formula	space group	case	method	remark	result	lab value
Ga2PSb	I-42d	-	PBEsol+D3(BJ)	doubtful: the result may owe much to the strain of another method's geometry	computed lowest direct band-gap energy E_dir 0.747 eV	-
HfRuGa₅	P4/mmm, tetragonal	neutral Cᵢ defect, 28-atom cell, chemical potentials of the pure elements	r²SCAN+SOC	-	E_f 1.42 eV	-
Ta4CoP	P4/mcc	Te substituting for P, 1 in 4	AM05	-	substitutional energy 3.67 eV	-
Zn₂AlGa₃Se₈	R-3m, rhombohedral	-	DFT (PBEsol)	-	Voigt–Reuss–Hill shear modulus 29.51 GPa; Young's modulus (Voigt–Reuss–Hill average) 77.80 GPa; enthalpy of mixing ΔH_mix from the Fd-3m end members ZnGa₂Se₄ and ZnAl₂Se₄ 0.632 meV/atom; Poisson's ratio (Hill) 0.318; longitudinal sound velocity vl (polycrystalline) 4.478 km s⁻¹; aggregate shear-wave velocity VS 2.312 km s⁻¹	-
ScHfAg	Pnma, orthorhombic	-	DFT (PBEsol)	-	density of states within about 0.4 eV of the Fermi energy 1.009 states/eV per atom	-
L21 TiCo₂Al	-	-	PBEsol+DMFT	-	largest paramagnetic-state d-shell local moment at long times 0.360 μB; highest instantaneous on-site magnetic moment of the d electrons 1.582 μB	-
Y₂Cu₄AlGe₃	P-4m2, tetragonal	Zn_Al defect, site fraction 1/4	HISS	-	density of states within about 0.4 eV of the Fermi energy 0.255 states/eV per atom	-
Sm3InN	Pm-3m	Sn substituting for In, 1 in 8	SevenNet-l3i5 (machine-learned potential)	-	substitutional energy -0.49 eV	-
CaNi₃Al₂	P6/mmm, hexagonal	Zr_Ca defect, site fraction 1/6	vdW-DF3-opt2	doubtful: it includes the strain energy of another functional's geometry	substitutional energy 0.06 eV	-
La₄Ti₃O₁₂	R-3, rhombohedral	Ta_Ti defect (site 2 of 2), site fraction 1/6	DFT (PBEsol)	-	substitutional energy 1.37 eV	-
CaNi₄O₈	R-3m, rhombohedral	Pd_Ni defect (site 1 of 2), site fraction 1/8	hybrid DFT (HSE06)	-	net spin magnetization integrated over the cell 4 μB; highest spin magnetic moment among all atomic sites 1.732 μB	-
Ti₅WRu₄	P4/mmm, tetragonal	-	DFT (PBEsol)	-	B0 228 GPa	-
Nb₄Mo	I4/m, tetragonal	(100) slab, 10.9 Å thick film	hybrid DFT (HSE06)	doubtful: it includes the strain energy of another functional's geometry	specific surface energy 2.77 J/m²	-
Au₂In	Cmc2₁, orthorhombic	(100) slab, 6.6 Å thick film	vdW-DF-cx	doubtful: the cells may differ in a second way, such as a distortion that only some of them made, so their differences needn't come from the stated change	E_vac − EF 4.45 eV	-
Tl2ZnSiTe4	I-42m	-	DFT (PBEsol)	without LO-TO splitting	highest-frequency Γ mode without LO–TO splitting 335 1/cm	-
SrLaAgSTe₂	Cmcm, orthorhombic	(010) slab, 21.6 Å thick film	hybrid DFT (HSE06)	-	specific surface energy 0.49 J/m²	-
Li₂O	P4₂/mnm, tetragonal	(001) slab, 4.6 Å thick film	mTASK	doubtful: the result may have an error that comes from the set-up or the analysis	computed energy gap 4.49 eV	bulk Li2O (Fm-3m): band gap = 8.0 eV (single crystal)
Cs₂NiPdC₄N₄Br₂	I4/mmm, tetragonal	-	hybrid DFT (HSE06)	doubtful: it includes the strain energy of another functional's geometry	enthalpy of mixing ΔH_mix from the I4/mmm end members CsNiC₂N₂Br and CsPdC₂N₂Br -36.91 meV/atom	-
BaGaAlTe₄	P4/nbm, tetragonal	-	DFT (PBEsol)	-	conduction-band effective mass 0.24 mₑ	-
Cs₂Sn₂Cl₅I	Amm2, orthorhombic	-	DFT (r2SCAN)	-	cell parameter a 5.594 angstrom; cell length b 11.89 angstrom; c 11.38 angstrom	-
Ag₂CuSnS₄	I-4, tetragonal	As_S defect, dopant: As, 6.25%	r²SCAN+D3(BJ)-ATM+SOC	-	density of states within about 0.4 eV of the Fermi energy 0.520 states/eV per atom	-
SrAcO₂I	I4mm, tetragonal	-	DFT (PBEsol)	-	mean high-frequency relative permittivity 4.340; directionally averaged long-wavelength refractive index 2.083	-
La2Co3Ir3Rh4	Imm2	-	optPBE-vdW	doubtful: it includes the strain energy of another functional's geometry	enthalpy of mixing ΔH_mix from the P6/mmm end members LaIr₃Rh₂ and LaCo₃Rh₂ -8.463 meV/atom	-
ScHfPd₆	P4/mmm, tetragonal	Cd_Pd defect (next to 4 Hf and 8 Pd), site fraction 1/24	DFT-LDA	doubtful: the average over energy may be far from the value at the Fermi level itself, and can even change the other way	density of states within about 0.4 eV of the Fermi energy 0.164 states/eV per atom	-
Cu₅O₈	F-43m, cubic	-	DFT (r2SCAN)	doubtful	cell volume per atom 10.5 Å3/atom	-
Ir2AuZn3	P4/mmm	-	DFT (r2SCAN)	-	computed energy gap 0.00 eV	-
MgGeO₃	P2₁/m, monoclinic	-	r²SCAN+D3(BJ)	-	direction-averaged hole mass mh (harmonic mean) 3.563 mₑ	-
ordered HgS₀.₄Te₀.₆	I-4m2, tetragonal	-	PET-OMAD-S+D3(BJ) (machine-learned potential)	-	cell volume per atom 29.6 Å3/atom	-
ScPt₂In	-	slab cut parallel to the (110) plane, roughly 9 angstroms thick	hybrid DFT (HSE06)	-	computed energy gap 0.00 eV	-
KNaSmTaO₅	P4/nmm, tetragonal	(100) slab, 8.5 Å thick film	DFT (PBEsol)	-	highest spin magnetic moment among all atomic sites 4.996 μB	-
V₂MnRu₃	P4/mmm, tetragonal	(101) slab, 5.7 Å thick film	DFT (r2SCAN)	not the ground state	mean NN distance 2.444 angstrom; film thickness measured between the outermost atomic centers 4.393 angstrom; shortest interatomic distance 2.313 angstrom	-
Y2Sc2Ag3Hg5	P1	-	DFT (r2SCAN)	doubtful: it includes the strain energy of another functional's geometry	enthalpy of mixing ΔH_mix from the C2/m end members YScAg₄ and YScHg₄ 9.193 meV/atom	-